Computed values

Compound, Symmetry, System, Method, Remark, Result
Te-doped 2H-MoS2 (P63/mmc) with 2.08% of S sites substituted (7.7×10²⁰ cm⁻³), -, "periodically doped bulk layered solid, neutral dopants, cell held at the pristine r2SCAN+rVV10 size and shape, no spin-orbit interaction", r2SCAN on r2SCAN+rVV10 geometries, not checked against measurements, "doping-induced energy shift of the bottom level of the split CB edge manifold -0.041 eV; spectral weight (split conduction band edge, lowest level) 79 %; dopant-induced shift of the second-lowest CBM sublevel 0.039 eV; unfolded spectral weight of the second-lowest component of the split conduction band minimum 19 %"
the aqueous cleavage of the Si-Si bond of SiH2(SiH3)-SiH3 (a cluster model of silicon) by OH⁻, -, "4 further explicit waters, etchant at 1 mol/L, associative path", ωB97M-V/SMD//B3LYP-D4, this method missed its lab check, ΔE_elec of the product complex vs. separated reactants -121.5 kJ/mol
5-atom Mn cluster on the Ir(111) surface, -, "lowest-energy geometry found, no chemical reaction with the support", DFT-PBEsol, the same calculation in r2SCAN+rVV10 missed its lab check, "binding energy per atom relative to isolated adatoms (positive = bound) 0.14 eV; detachment energy of one atom to an isolated adatom 0.29 eV; average energy per atom needed to remove all atoms of the cluster from the surface to vacuum as free atoms 4.33 eV; E_3 + E_2 − E_N (adsorbed clusters, N the total number of atoms) 0.39 eV"
(111) face of bare platinum, -, "ordered monolayer of the alkyne C14H26 (R-C≡CH → RCC* + ½ H2, R = dodecyl), molecular coverage 3.75 nm⁻², 1 per periodic cell", rev-vdW-DF2, not checked against measurements, monolayer formation energy per molecule from the uncoated substrate and the vapor (negative values favorable) -2.24 eV; grafting energy per unit area from the vapour onto the ungrafted surface (negative = favourable) -8.4 eV/nm²; substrate work function before coating 5.99 eV
"TS1 in water for H3PO4, accompanied by H3O⁺, cleaving the Si-N bond of Si(OH)2F-NHSiH3 (cluster model for silicon nitride)", -, "3 further explicit waters, etchant at 1 mol/L, its parts already together, associative path; at this point: Si-O forms", ωB97M-V/SMD//B3LYP-D4, -, Wiberg bond index of the Si–N bond to the leaving group 0.57; partial charge on the central Si from IAO population analysis 1.96 e; q_IAO(leaving N) -0.96 e; WBI of the forming Si–O bond 0.16
β-Ga2O3, C2/m, "complex formed by a germanium atom occupying a gallium lattice site and a magnesium atom occupying a gallium lattice site, charge +1, spin 1/2, on the Ga site with 4 O at a mean 1.84 Å and the Ga site with 6 O at a mean 2.00 Å, about C1 symmetry, nucleus: Ga with 4 O at 1.82 to 1.90 Å, 1.9 Å from the atom with the most spin, the higher in isotropic coupling's size of 2 such", DFT-HSE06, the isotropic part lacks core polarization, A_iso(⁶⁹Ga) -56.9 MHz; dipolar hyperfine coupling T(⁶⁹Ga) (A∥ = A_iso + 2T) -0.79 MHz
gaseous MnCp(CO)2(NCMe), -, name: (acetonitrile)dicarbonyl(cyclopentadienyl)manganese, G0W0@ωB97X-D3(BJ)//ωB97X-D3(BJ), not checked against measurements, "ionisation energy of occupied level 25, counted from the highest, degenerate levels grouped 33.1 eV"
interstitial hydrogen near the interface between Si3N4 and Si(111), -, "0.9 Å into the amorphous Si3N4 from interface 1, bonded to 1 N at charge +1, bonded to 1 N at charge -1, Fermi level at the VBM of Si, against H2 molecules", DFT-r2SCAN, one site in one model; not checked against measurements, "ΔE_f, charge state +1 -0.71 eV"
adlayer of Cp on Mo/Si-terminated tetragonal MoSi2(110), -, simulation cell of 1.61 nm² in the surface plane, rev-vdW-DF2, -, work function Φ at 2.5 nm⁻² 3.80 eV; mean atoms-in-molecules (Bader) net charge per adsorbate at 2.5 per square nanometre -0.74 e; work function Φ at 3.1 nm⁻² 4.05 eV; mean atoms-in-molecules (Bader) net charge per adsorbate at 3.1 per square nanometre -0.77 e; work function Φ at 3.7 nm⁻² 4.29 eV; mean atoms-in-molecules (Bader) net charge per adsorbate at 3.7 per square nanometre -0.86 e
bare rutile TiO2(110), -, "reaction AlMe3 → AlMe2* + Me* (dissociative adsorption), 1.15 nm² slab cell", HSE06-D3(BJ)//r2SCAN+rVV10, r2SCAN+rVV10 missed its lab check on barriers; a barrierless path may exist; other bonds change too; sensitive to the slab's thickness, ΔE‡_rev 0.44 eV
a single Mo adatom on Cu(111) with a quarter monolayer of I, -, -, RPBE, "the same calculation in r2SCAN+rVV10 missed its lab check on metal adatoms; the adatom is metastable, as it's lower once it enters or rearranges the surface; the added element's arrangement is assumed", ΔE_ads from the free atom (negative = exothermic) -3.323 eV
subsurface interstitial B under the Si/Ti-terminated Ti5Si3(0001) surface, -, "2.1 B atoms/nm², most stable site 2.15 to 4.3 Å deep", rev-vdW-DF2, -, height of the boron atom over the uppermost atoms of the pristine surface -3.84 Å; B–Ti nearest-neighbour distance 2.22 Å; partial charge on B from Bader analysis -1.61 e